With PET-OMat-S+D3(BJ) (machine-learned potential), we obtain for As1 Bi1 Ca2 O1 Sr2 in I4mm (+1.5% biaxial strain parallel to (110)) a mean atomic volume of 26.8 Å³/atom.